Relaxed structures from a DFT study of these cases:
- an O vacancy with added F near the interface of SiO2 on the polar faces of Al0.25Ga0.75N
- an O vacancy near the interface of SiO2 on the polar faces of Al0.25Ga0.75N

They can include metastable forms and reference structures, such as a clean host or a free molecule. Learned potentials proposed many of the starting structures, and made any amorphous part.

A periodic cell (Al20FGa59H6N75O73Si33, charge -1), relaxed in r2SCAN:
267
Lattice="11.4786 0 0 -0.4415 11.4701 0 0.8757 -0.6175 24.9292" pbc="T T T"
N 2.295 8.834 0.448
N 8.499 7.174 0.477
N 4.622 11.064 0.595
N 9.404 4.153 0.696
N 3.292 5.714 0.748
N 0.158 6.443 0.722
N 5.424 7.923 0.703
N 1.899 0.422 0.843
N 6.244 4.888 0.756
N 10.763 9.568 0.845
N 7.787 10.316 0.844
N 10.376 1.13 0.934
N 7.228 1.898 0.874
N 4.136 2.69 0.949
N 1.037 3.395 0.852
Ga 8.031 5.406 1.249
Ga 10.295 7.714 1.229
Ga 4.094 9.296 1.21
Ga 6.795 0.077 1.347
Ga 3.75 0.846 1.315
Ga 11.156 4.697 1.344
Ga 1.918 7.031 1.273
Ga 7.224 8.507 1.304
Al 1.062 10.074 1.272
Al 0.602 1.651 1.442
Ga 9.017 2.388 1.408
Ga 2.79 3.967 1.432
Al 5.022 6.165 1.384
Al 9.488 10.853 1.432
Ga 5.912 3.165 1.499
N 8.041 5.451 3.248
N 10.279 7.724 3.216
N 4.111 9.226 3.225
N 1.109 9.989 3.197
N 6.781 0.086 3.304
N 3.732 0.855 3.292
N 0.635 1.643 3.315
N 11.176 4.688 3.294
N 5.012 6.217 3.289
N 1.976 7.015 3.268
N 7.166 8.483 3.26
N 9.451 10.794 3.311
N 8.98 2.404 3.356
N 5.915 3.204 3.417
N 2.813 3.995 3.369
Ga 1.955 0.33 3.88
Ga 10.333 1.124 3.928
Ga 1.036 3.432 3.95
Ga 9.396 4.21 3.929
Al 6.326 4.975 3.924
Al 3.267 5.749 3.912
Ga 0.168 6.483 3.876
Ga 8.521 7.223 3.897
Al 5.429 7.988 3.868
Al 2.387 8.764 3.884
Ga 10.79 9.503 3.862
Ga 7.668 10.272 3.917
Ga 4.58 11.019 3.919
Ga 7.215 1.871 3.97
Ga 4.128 2.653 3.951
N 1.945 0.342 5.828
N 6.333 4.974 5.823
N 3.24 5.757 5.818
N 5.422 8.028 5.785
N 2.412 8.742 5.816
N 10.786 9.514 5.815
N 10.329 1.113 5.867
N 7.199 1.839 5.909
N 4.122 2.651 5.893
N 1.002 3.444 5.885
N 9.449 4.215 5.88
N 0.193 6.453 5.856
N 8.532 7.247 5.856
N 7.632 10.31 5.879
N 4.607 11.008 5.891
Al 1.934 6.985 6.426
Al 6.773 0.088 6.489
Ga 3.707 0.842 6.485
Ga 0.625 1.623 6.481
Ga 8.989 2.397 6.462
Ga 5.905 3.187 6.496
Ga 2.789 3.96 6.465
Al 11.191 4.699 6.46
Ga 8.087 5.464 6.525
Ga 5.018 6.247 6.51
Ga 10.313 7.745 6.467
Ga 7.183 8.507 6.503
Al 4.149 9.256 6.459
Ga 1.065 10.034 6.465
Ga 9.441 10.781 6.452
N 11.194 4.671 8.345
N 1.939 6.962 8.328
N 6.772 0.108 8.387
N 3.682 0.888 8.439
N 0.662 1.577 8.426
N 8.987 2.383 8.384
N 2.821 3.92 8.402
N 10.29 7.773 8.417
N 4.188 9.23 8.376
N 1.08 10.097 8.434
N 9.452 10.767 8.39
N 5.874 3.228 8.452
N 8.043 5.443 8.48
N 5.069 6.245 8.509
N 7.143 8.479 8.471
Ga 2.39 8.757 8.933
Ga 10.32 1.101 8.986
Ga 7.215 1.91 9.036
Al 4.126 2.675 8.958
Ga 1.041 3.393 9.049
Ga 9.428 4.165 9.026
Ga 3.282 5.686 9.049
Ga 0.133 6.465 8.957
Ga 7.672 10.282 9.009
Ga 4.569 11.045 9.038
Al 1.972 0.373 9.066
Ga 8.527 7.24 9.114
Ga 10.79 9.54 9.091
Al 6.327 4.949 9.151
Al 5.431 8.005 9.165
N 4.096 2.726 10.793
N 10.312 1.117 10.89
N 9.444 4.101 10.934
N 0.168 6.489 10.883
N 2.374 8.684 10.869
N 7.71 10.287 10.924
N 2.008 0.396 11.016
N 7.26 1.916 10.99
N 1.001 3.31 10.994
N 3.212 5.72 11.034
N 4.546 11.025 11.018
N 6.321 4.926 11.115
N 8.55 7.239 11.056
N 10.843 9.581 11.091
Al 1.888 6.953 11.224
N 5.354 8.072 11.161
Ga 6.806 0.106 11.524
Ga 11.205 4.671 11.539
Ga 3.827 1.005 11.564
Al 0.562 1.542 11.577
Al 9.03 2.369 11.568
Ga 5.821 3.073 11.61
Ga 1.198 10.058 11.591
Ga 9.444 10.832 11.567
Ga 2.759 3.888 11.673
Ga 8.17 5.402 11.671
Ga 7.231 8.537 11.693
Al 3.96 9.341 11.669
Ga 4.98 6.206 11.839
Ga 10.344 7.74 11.759
O 5.018 1.917 13.047
O 2.718 9.792 13.099
O 11.724 0.966 13.197
H 2.807 3.778 13.191
O 6.957 -0.071 13.292
O 9.317 2.132 13.257
O 11.387 5.133 13.278
H 10.547 7.855 13.272
O 8.698 5.223 13.381
O 7.548 8.909 13.457
O 4.97 5.981 13.662
O 9.103 11.034 13.72
Si 10.303 1.085 13.974
Si 7.515 10.405 14.045
Si 10.08 5.219 14.211
O 3.208 7.643 14.491
Si 5.162 2.212 14.676
O 6.353 3.351 14.733
Si 3.027 9.239 14.654
O 4.454 9.921 14.924
Si 4.076 6.332 14.971
O 3.697 2.681 15.177
O 10.148 3.987 15.242
O 10.078 6.543 15.179
O 2.962 5.185 15.28
O 10.598 1.442 15.515
O 5.55 0.928 15.569
O 6.953 10.475 15.564
O 1.12 3.203 15.74
O 7.696 5.642 15.822
O 1.903 9.51 15.768
Si 2.664 3.707 15.901
Si 5.388 10.836 15.894
Si 7.045 4.13 16.006
Si 11.031 2.933 16.063
Si 8.905 6.687 16.271
O 4.916 6.669 16.354
O 8.668 8.298 16.508
O 10.959 9.69 16.605
O 8.056 3.099 16.726
O 5.796 4.355 16.997
Si 1.002 9.4 17.135
Si 9.523 9.424 17.332
O 4.967 10.417 17.375
O 2.932 3.724 17.46
O 10.521 3.03 17.608
O 8.674 10.781 17.608
Si 5.455 5.787 17.662
O 9.371 6.172 17.733
O 1.055 7.942 17.877
Si 8.949 2.989 18.083
O 1.554 10.522 18.163
O 6.817 6.275 18.462
O 4.289 5.606 18.743
O 8.664 1.602 18.835
F 4.926 2.571 18.838
Si 3.02 4.562 18.838
O 9.947 8.956 18.829
O 1.711 5.533 18.85
Si 8.325 5.801 18.918
Si 8.497 0.009 18.963
Si 5.002 10.711 18.987
O 8.498 4.191 19.092
O 6.987 -0.391 19.246
Si 1.302 7.034 19.226
O 4.43 0.369 19.392
Si 1.914 -0.334 19.69
O 2.269 1.224 19.808
O 4.584 9.324 19.774
Si 3.824 1.945 19.877
O 3.087 3.511 20.022
O 2.496 7.712 20.067
O 11.406 10.848 20.144
O 11.47 6.851 20.188
Si 10.114 9.904 20.156
O 8.867 10.914 20.249
O 8.795 6.575 20.259
Si 3.3 8.965 20.697
O 2.295 10.224 20.757
Si 10.121 7.16 21.003
O 10.08 8.758 21.294
O 4.532 1.989 21.378
O 5.781 -0.283 22.077
O 3.636 8.549 22.247
Si 5.283 1.184 22.506
O 10.06 6.461 22.506
O 6.139 8.641 23.203
O 5.33 4.122 23.299
O 11.466 4.297 23.299
O 1.489 7.343 23.293
O 6.499 1.896 23.356
O 10.196 1.916 23.397
O 8.778 4.107 23.4
O 2.742 4.714 23.383
O 7.396 6.251 23.401
O 1.544 0.893 23.512
Si 2.679 8.379 23.544
Ga 6.014 10.39 23.522
O 8.208 -0.562 23.579
O 4.703 6.572 23.556
O 8.737 8.328 23.559
O 2.046 9.886 23.646
O 10.347 10.344 23.631
O 4.126 0.727 23.661
Ga 7.022 3.672 23.72
Ga 1.181 5.585 23.682
Si 8.955 6.739 23.654
Si 10.207 3.462 23.805
Ga 11.284 0.59 23.872
Si 4.203 5.055 23.871
Si 6.152 7.228 23.851
Si 2.748 -0.025 23.996
Si 8.869 9.852 23.994
H 8.06 1.253 24.776
H 1.946 2.773 24.755
H 11.58 9.037 24.752
H 5.089 2.104 24.861

A periodic cell (Al20FGa59H6N75O73Si33, charge -1), relaxed in r2SCAN:
267
Lattice="11.4786 0 0 -0.4415 11.4701 0 0.8757 -0.6175 24.9292" pbc="T T T"
N 2.302 8.817 0.449
N 8.497 7.157 0.488
N 4.623 11.041 0.595
N 9.404 4.138 0.694
N 6.241 4.871 0.747
N 3.294 5.696 0.73
N 0.16 6.427 0.711
N 5.423 7.907 0.694
N 10.759 9.545 0.848
N 7.787 10.297 0.848
N 1.882 0.401 0.87
N 10.376 1.114 0.934
N 7.227 1.884 0.874
N 1.035 3.377 0.853
N 4.136 2.679 0.96
Ga 8.029 5.388 1.248
Ga 10.292 7.694 1.231
Ga 4.096 9.279 1.215
Ga 6.795 0.062 1.343
Ga 3.747 0.83 1.306
Ga 11.155 4.682 1.341
Ga 1.921 7.015 1.267
Ga 7.222 8.491 1.305
Al 1.057 10.05 1.275
Ga 9.016 2.372 1.406
Ga 2.788 3.954 1.431
Al 5.022 6.15 1.379
Al 9.487 10.836 1.431
Al 0.595 1.638 1.458
Ga 5.913 3.152 1.502
N 8.037 5.439 3.245
N 10.277 7.711 3.215
N 4.11 9.214 3.225
N 1.106 9.974 3.199
N 6.779 0.077 3.302
N 3.73 0.844 3.288
N 0.63 1.635 3.324
N 11.173 4.679 3.29
N 5.01 6.206 3.283
N 1.975 7.003 3.26
N 7.162 8.472 3.26
N 9.448 10.784 3.31
N 8.978 2.394 3.354
N 5.913 3.195 3.418
N 2.81 3.986 3.366
Ga 1.954 0.319 3.878
Ga 10.328 1.113 3.931
Ga 4.125 2.642 3.948
Ga 9.394 4.201 3.925
Al 6.323 4.966 3.923
Al 3.265 5.739 3.909
Ga 0.166 6.473 3.875
Ga 8.518 7.212 3.894
Al 5.427 7.978 3.867
Al 2.386 8.752 3.882
Ga 10.786 9.493 3.861
Ga 7.665 10.263 3.915
Ga 4.578 11.011 3.917
Ga 7.213 1.861 3.969
Ga 1.033 3.425 3.95
N 1.943 0.337 5.826
N 6.33 4.97 5.821
N 3.237 5.753 5.814
N 5.418 8.024 5.782
N 2.409 8.737 5.811
N 10.78 9.511 5.812
N 10.324 1.109 5.868
N 7.196 1.834 5.907
N 4.118 2.646 5.891
N 0.998 3.441 5.883
N 9.446 4.212 5.875
N 0.189 6.449 5.852
N 8.527 7.244 5.851
N 7.627 10.306 5.876
N 4.604 11.005 5.888
Al 1.932 6.982 6.421
Al 6.77 0.083 6.489
Ga 3.704 0.836 6.484
Ga 0.622 1.619 6.479
Ga 8.986 2.395 6.46
Ga 5.902 3.183 6.492
Ga 2.784 3.956 6.461
Al 11.187 4.695 6.457
Ga 8.085 5.461 6.521
Ga 5.015 6.245 6.507
Ga 10.308 7.744 6.461
Ga 7.179 8.505 6.501
Al 4.145 9.253 6.456
Ga 1.061 10.03 6.46
Ga 9.436 10.777 6.453
N 11.189 4.671 8.341
N 1.936 6.964 8.319
N 6.766 0.108 8.387
N 3.679 0.887 8.441
N 0.657 1.579 8.423
N 8.983 2.388 8.379
N 5.871 3.229 8.447
N 2.814 3.921 8.398
N 10.283 7.779 8.408
N 4.183 9.235 8.372
N 1.073 10.098 8.425
N 9.444 10.769 8.389
N 8.042 5.448 8.475
N 5.065 6.249 8.504
N 7.137 8.487 8.467
Al 4.122 2.678 8.949
Ga 0.125 6.471 8.941
Ga 2.384 8.761 8.926
Ga 10.315 1.103 8.981
Ga 7.214 1.91 9.032
Ga 1.034 3.394 9.048
Ga 9.423 4.168 9.028
Ga 3.276 5.69 9.04
Ga 7.666 10.286 9.018
Ga 4.567 11.045 9.042
Al 1.964 0.37 9.062
Al 6.326 4.954 9.139
Ga 8.521 7.249 9.109
Ga 10.786 9.544 9.09
Al 5.427 8.013 9.16
N 4.092 2.735 10.784
N 10.305 1.124 10.882
N 9.44 4.11 10.94
N 0.157 6.503 10.857
N 2.365 8.689 10.856
N 7.702 10.3 10.935
N 1.999 0.397 11.008
N 7.262 1.921 10.979
N 0.993 3.315 10.996
N 3.206 5.729 11.025
N 8.539 7.26 11.046
N 4.539 11.028 11.035
N 6.322 4.939 11.098
N 10.835 9.592 11.086
Al 1.876 6.96 11.204
N 5.347 8.087 11.152
Ga 6.804 0.121 11.549
Ga 3.812 1.011 11.525
Ga 11.203 4.69 11.533
Al 0.552 1.538 11.574
Al 9.028 2.372 11.567
Ga 5.829 3.089 11.587
Ga 1.186 10.058 11.616
Ga 9.44 10.842 11.569
Ga 2.753 3.898 11.661
Ga 8.167 5.423 11.662
Ga 10.336 7.751 11.748
Ga 7.223 8.553 11.708
Al 3.941 9.339 11.666
Ga 4.982 6.222 11.809
O 5.094 1.979 13.028
O 2.593 9.764 13.097
O 11.704 0.921 13.177
H 2.804 3.795 13.178
O 11.416 5.241 13.245
O 6.972 -0.039 13.316
O 9.316 2.121 13.252
H 10.534 7.886 13.26
O 8.723 5.325 13.367
O 7.514 8.927 13.476
O 5.013 6.041 13.631
O 9.084 11.035 13.791
Si 10.299 1.08 13.988
Si 7.49 10.413 14.095
Si 10.11 5.31 14.186
Si 5.246 2.3 14.64
O 3.319 7.739 14.562
O 6.43 3.438 14.725
Si 2.976 9.31 14.673
O 4.35 10.136 14.8
Si 4.163 6.397 14.959
O 3.772 2.772 15.107
O 10.19 4.023 15.14
O 3.012 5.28 15.244
O 10.117 6.601 15.19
O 10.662 1.502 15.498
O 5.63 1.05 15.573
O 1.187 3.278 15.61
O 6.857 10.458 15.596
Si 2.715 3.782 15.794
O 1.878 9.518 15.83
O 7.764 5.657 15.863
Si 5.309 10.932 15.851
Si 11.102 3.012 15.978
Si 7.16 4.128 16.025
O 5.051 6.638 16.33
Si 8.956 6.738 16.303
O 8.64 8.318 16.556
O 8.188 3.089 16.692
O 10.916 9.644 16.682
O 5.927 4.305 17.072
Si 0.949 9.361 17.185
O 4.63 10.547 17.258
O 2.988 3.768 17.363
Si 9.452 9.463 17.445
O 10.683 3.208 17.529
Si 5.599 5.785 17.643
O 9.47 6.194 17.741
O 8.684 10.782 17.835
O 1.087 7.884 17.902
Si 9.127 2.993 18.034
O 1.457 10.481 18.266
O 6.921 6.277 18.484
O 9.06 1.565 18.681
Si 3.151 4.58 18.729
O 4.393 5.628 18.698
Si 4.901 10.925 18.824
O 6.907 -0.399 18.85
Si 8.437 5.779 18.919
O 9.938 8.843 18.888
O 8.598 4.17 19.048
O 1.839 5.492 18.966
O 4.559 0.858 19.124
Si 8.346 0.216 19.301
Si 1.367 7.012 19.266
O 4.39 9.67 19.747
Si 1.678 -0.401 19.776
O 3.442 3.396 19.776
O 2.146 1.14 19.955
O 2.566 7.761 20.048
Si 3.633 1.814 20.058
Si 9.951 9.819 20.195
O 11.181 10.878 20.19
O 8.888 6.494 20.296
O 11.566 6.792 20.257
O 8.644 10.693 20.404
F 7.652 1.146 20.51
Si 3.238 9.071 20.711
O 2.119 10.229 20.848
Si 10.193 7.108 21.043
O 10.129 8.692 21.346
O 4.351 1.877 21.504
O 5.735 -0.325 22.098
O 3.641 8.623 22.237
Si 5.266 1.126 22.574
O 10.107 6.425 22.56
O 6.153 8.61 23.175
O 5.348 4.139 23.253
O 11.491 4.246 23.297
O 1.544 7.302 23.26
O 6.454 1.886 23.389
O 10.196 1.889 23.402
O 8.784 4.081 23.396
O 2.754 4.686 23.353
O 7.405 6.227 23.402
O 1.552 0.864 23.505
O 4.692 6.573 23.543
Si 2.7 8.364 23.544
Ga 6.022 10.35 23.52
O 8.201 -0.58 23.599
O 8.737 8.307 23.566
O 10.347 10.322 23.643
O 4.136 0.658 23.744
Ga 7.026 3.663 23.71
Ga 1.187 5.558 23.676
Si 8.964 6.72 23.666
O 2.018 9.85 23.686
Si 10.213 3.436 23.801
Si 6.158 7.206 23.843
Ga 11.287 0.567 23.872
Si 4.209 5.045 23.854
Si 2.732 -0.063 24.032
Si 8.868 9.833 23.997
H 8.063 1.238 24.777
H 1.94 2.749 24.757
H 11.577 9.02 24.755
H 5.103 2.098 24.874

A periodic cell (Al20FGa59H6N75O73Si33, charge -1), relaxed in r2SCAN:
267
Lattice="11.4786 0 0 -0.4415 11.4701 0 0.8757 -0.6175 24.9292" pbc="T T T"
N 8.472 7.201 0.484
N 2.288 8.81 0.472
N 9.419 4.168 0.687
N 3.31 5.71 0.72
N 0.164 6.433 0.717
N 5.409 7.94 0.704
N 4.619 11.047 0.716
N 4.118 2.657 0.842
N 1.035 3.376 0.843
N 6.247 4.909 0.753
N 1.858 0.368 0.891
N 10.382 1.126 0.918
N 7.231 1.921 0.877
N 10.72 9.544 0.862
N 7.78 10.327 0.867
Ga 8.037 5.417 1.244
Ga 10.276 7.698 1.228
Ga 4.088 9.305 1.244
Ga 6.781 0.089 1.328
Ga 3.724 0.814 1.276
Ga 11.168 4.686 1.349
Ga 1.929 7.016 1.278
Ga 7.202 8.533 1.315
Al 1.029 10.035 1.282
Al 0.604 1.628 1.444
Ga 9.02 2.391 1.386
Ga 5.883 3.161 1.45
Ga 2.804 3.949 1.381
Al 5.026 6.186 1.376
Al 9.472 10.853 1.433
N 8.037 5.449 3.243
N 10.27 7.711 3.218
N 1.093 9.966 3.214
N 6.781 0.095 3.316
N 3.713 0.863 3.289
N 0.625 1.64 3.319
N 8.978 2.407 3.343
N 2.816 3.988 3.332
N 11.176 4.684 3.294
N 5.008 6.219 3.283
N 1.972 7.002 3.269
N 7.155 8.485 3.272
N 4.099 9.214 3.259
N 9.444 10.796 3.315
N 5.896 3.205 3.381
Ga 1.948 0.32 3.865
Ga 10.324 1.125 3.922
Ga 7.205 1.877 3.946
Ga 4.119 2.646 3.934
Ga 1.042 3.426 3.933
Ga 9.392 4.207 3.917
Al 6.317 4.969 3.903
Al 3.265 5.737 3.897
Ga 0.163 6.478 3.873
Ga 8.509 7.222 3.893
Al 5.42 7.987 3.875
Al 2.378 8.752 3.892
Ga 10.776 9.497 3.86
Ga 7.656 10.281 3.913
Ga 4.571 11.028 3.894
N 1.934 0.335 5.825
N 6.326 4.968 5.811
N 3.232 5.75 5.81
N 5.415 8.022 5.793
N 2.4 8.733 5.826
N 10.77 9.509 5.818
N 10.317 1.112 5.867
N 7.189 1.843 5.898
N 4.115 2.649 5.886
N 0.998 3.442 5.874
N 9.442 4.213 5.874
N 0.185 6.448 5.857
N 8.521 7.243 5.855
N 7.622 10.307 5.883
N 4.596 11.008 5.886
Ga 8.977 2.397 6.449
Al 11.184 4.692 6.448
Al 1.927 6.977 6.421
Al 4.141 9.256 6.447
Ga 9.428 10.779 6.446
Al 6.762 0.089 6.473
Ga 3.699 0.837 6.468
Ga 0.617 1.619 6.464
Ga 5.897 3.185 6.483
Ga 2.782 3.954 6.453
Ga 8.079 5.46 6.513
Ga 5.012 6.241 6.497
Ga 10.302 7.739 6.457
Ga 7.176 8.506 6.498
Ga 1.053 10.028 6.451
N 11.185 4.663 8.339
N 1.931 6.955 8.33
N 6.761 0.107 8.381
N 3.672 0.883 8.437
N 0.65 1.575 8.416
N 8.976 2.383 8.376
N 5.866 3.226 8.447
N 2.811 3.915 8.395
N 10.276 7.767 8.412
N 4.18 9.229 8.372
N 1.066 10.091 8.426
N 9.438 10.765 8.391
N 8.035 5.442 8.475
N 5.062 6.242 8.504
N 7.134 8.479 8.472
Al 4.118 2.672 8.942
Ga 0.118 6.459 8.938
Ga 2.381 8.758 8.915
Al 1.956 0.366 9.044
Ga 10.309 1.102 8.969
Ga 7.208 1.907 9.024
Ga 1.033 3.386 9.037
Ga 9.416 4.162 9.018
Ga 3.277 5.68 9.034
Ga 7.656 10.282 9.004
Ga 4.562 11.041 9.025
Al 6.321 4.948 9.137
Ga 8.514 7.239 9.109
Ga 10.778 9.534 9.072
Al 5.422 8.005 9.154
N 4.087 2.724 10.783
N 10.3 1.117 10.879
N 9.435 4.1 10.934
N 0.153 6.486 10.866
N 2.361 8.684 10.856
N 7.691 10.289 10.93
N 1.989 0.384 11
N 7.256 1.912 10.98
N 0.995 3.302 10.988
N 3.205 5.718 11.026
N 4.534 11.019 11.026
N 6.316 4.93 11.106
N 8.534 7.243 11.056
N 10.827 9.574 11.079
Al 1.876 6.95 11.181
N 5.342 8.074 11.158
Ga 6.795 0.112 11.538
Ga 3.8 0.996 11.499
Ga 11.201 4.669 11.519
Ga 9.434 10.829 11.529
Al 0.548 1.532 11.566
Al 9.022 2.365 11.563
Ga 5.821 3.079 11.587
Ga 1.177 10.046 11.577
Ga 2.749 3.887 11.663
Ga 8.164 5.404 11.667
Ga 10.332 7.736 11.744
Ga 7.217 8.541 11.703
Al 3.941 9.331 11.664
Ga 4.974 6.21 11.816
O 5.077 1.987 13.044
O 2.665 9.736 13.115
O 11.707 0.931 13.18
H 2.8 3.788 13.184
O 6.952 -0.05 13.311
O 9.315 2.123 13.256
O 11.405 5.139 13.258
H 10.541 7.851 13.258
O 8.71 5.255 13.381
O 7.505 8.921 13.477
O 4.981 6.02 13.647
O 9.079 11.03 13.788
Si 10.296 1.069 13.974
Si 7.488 10.413 14.076
Si 10.102 5.234 14.189
O 3.289 7.698 14.631
Si 5.22 2.282 14.653
Si 3.014 9.28 14.689
O 6.406 3.417 14.766
O 4.4 10.062 14.888
Si 4.149 6.358 14.989
O 3.752 2.737 15.162
O 10.177 3.996 15.218
O 10.12 6.547 15.175
O 3.006 5.238 15.304
O 10.647 1.46 15.502
O 5.617 1.029 15.579
O 6.892 10.474 15.597
O 1.175 3.238 15.706
O 1.927 9.553 15.85
Si 2.709 3.747 15.869
O 7.771 5.598 15.888
Si 5.343 10.924 15.884
Si 11.086 2.954 16.021
Si 7.14 4.083 16.063
Si 8.969 6.672 16.288
O 5.058 6.598 16.353
O 8.667 8.272 16.511
O 10.969 9.63 16.641
O 8.154 3.022 16.739
O 5.933 4.277 17.132
Si 1.008 9.402 17.197
Si 9.517 9.392 17.343
O 4.765 10.583 17.349
O 2.991 3.745 17.441
O 10.639 3.07 17.583
O 8.685 10.761 17.592
Si 5.599 5.764 17.678
O 9.484 6.186 17.745
O 1.129 7.948 17.953
Si 9.08 2.97 18.083
O 1.443 10.573 18.254
O 6.935 6.279 18.493
O 4.403 5.616 18.743
Si 3.15 4.58 18.799
O 9.908 8.918 18.846
Si 5.353 -0.452 18.915
Si 8.486 0.03 18.915
O 8.897 1.579 18.851
Si 8.45 5.787 18.933
O 6.914 -0.134 19.01
O 1.844 5.523 18.995
O 8.607 4.176 19.069
O 4.524 0.916 19.187
Si 1.414 7.052 19.31
Si 1.68 -0.352 19.791
O 4.419 9.748 19.818
O 3.415 3.428 19.888
O 2.149 1.169 20.062
O 2.654 7.766 20.058
Si 3.636 1.852 20.21
Si 9.958 9.864 20.179
O 8.634 10.768 20.238
O 11.162 10.936 20.158
O 8.925 6.521 20.285
O 11.593 6.889 20.284
Si 3.249 9.103 20.747
F 6.768 2.291 20.792
O 2.064 10.197 20.822
Si 10.204 7.15 21.069
O 10.081 8.747 21.318
O 4.398 1.854 21.631
O 6.174 -0.068 21.835
Si 5.987 1.51 21.95
O 3.613 8.724 22.284
O 10.092 6.513 22.58
O 5.413 4.247 23.208
O 1.611 7.217 23.19
O 6.645 2.037 23.35
O 11.518 4.278 23.253
O 6.017 8.78 23.283
O 10.273 1.938 23.387
O 8.848 4.201 23.403
O 2.8 4.64 23.362
O 7.359 6.338 23.38
O 1.677 0.792 23.506
O 4.654 6.642 23.544
Ga 5.702 10.581 23.486
Si 2.679 8.332 23.577
O 8.677 8.39 23.555
O 10.202 10.436 23.572
O 8.004 -0.533 23.744
O 4.337 -0.064 23.731
Ga 7.084 3.811 23.727
Ga 1.242 5.521 23.697
Si 8.925 6.805 23.674
Si 10.247 3.484 23.797
Si 4.24 5.083 23.841
Si 6.108 7.332 23.849
O 1.804 9.709 23.76
Ga 11.365 0.592 23.859
Si 2.794 -0.243 24.03
Si 8.744 9.926 24.013
H 5.094 2.041 24.748
H 1.941 2.737 24.746
H 8.055 1.255 24.779
H 11.564 9.025 24.77
